Calculations on ThFe3Al2 (space group P6/mmm) with r2SCAN, from the Fermi surface yield a ⟨ħω_p⟩ of 3.03 eV.

Calculations on Ir$_2$W (space group Pnma, No. 62) with r2SCAN, from the Fermi surface yield a ⟨ħω_p⟩ of 2.85 eV.